Simulation summary

PBEsol on r2SCAN+rVV10 geometries run on short-circuited W(110)/Pca2_1-Hf0.5Zr0.5O2(001)/W(110) heterostructure, 8 cation planes thick, ordered alloy, bcc W strained to fit the film, abrupt single-domain model, polarization counted from cubic fluorite, with Hf in place of all the outermost cations at its top interface, polarized toward the top interface (remark: not checked against measurements) finished: ΔΦ_Bn (top interface, vs. stoichiometric interface) = -0.05 eV
RPBE on r2SCAN+rVV10 geometries run on a shorted capacitor of polar (Pca21) Hf0.5Zr0.5O2 (001) between Ti-ended TiN(111) electrodes, 8 cation planes thick, ordered alloy, rock-salt TiN strained to fit the film, abrupt single-domain model, polarization counted from cubic fluorite, with 1/2 H added for each outermost cation at its top interface, polarized away from the top interface (remark: not checked against measurements; the film became distorted at an interface; the reference film became distorted at an interface) finished: ΔΦ_Bn (top interface, vs. stoichiometric interface) = 0.07 eV
TASK on r2SCAN+rVV10 geometries run on wurtzite Al0.67Sc0.33N(0001) film sandwiched between two Mo(110) electrodes under short-circuit boundary conditions, 8 cation planes thick, ordered alloy with zigzag chains of the rarer cation, bcc Mo strained to fit the film, single domain, with 1/3 O added for each outermost cation at its top interface, polarized toward the top interface (remark: not checked against measurements; an interface reacted) finished: ΔΦ_Bn (top interface, vs. stoichiometric interface) = -0.19 eV
RPBE on r2SCAN+rVV10 geometries run on a shorted capacitor of polar (Pca21) ZrO2 (001) between Mo(110) electrodes, 8 cation planes thick, bcc Mo strained to fit the film, abrupt single-domain model, polarization counted from cubic fluorite, with 1/2 O added and 1/2 H added for each outermost cation at its top interface, polarized toward the top interface (remark: not checked against measurements) finished: ΔΦ_Bn (top interface, vs. stoichiometric interface) = -0.04 eV
LDA on r2SCAN+rVV10 geometries run on short-circuited Mo(110)/Pca2_1-Hf0.5Zr0.5O2(001)/Mo(110) heterostructure, 8 cation planes thick, ordered alloy, bcc Mo strained to fit the film, single domain, polarization counted from cubic fluorite, with Ge in place of all the outermost cations at its top interface, polarized toward the top interface (remark: not checked against measurements; an interface reacted) finished: ΔΦ_Bn (top interface, vs. stoichiometric interface) = -0.33 eV
r2SCAN+rVV10 run on short-circuited W(110)/Pca2_1-HfO2(001)/W(110) heterostructure, 8 cation planes thick, bcc W strained to fit the film, abrupt single-domain model, polarization counted from cubic fluorite, with 1/2 O added and 1/2 H added for each outermost cation at its top interface, polarized away from the top interface (remark: not checked against measurements) finished: ΔΦ_Bn (top interface, vs. stoichiometric interface) = 0.18 eV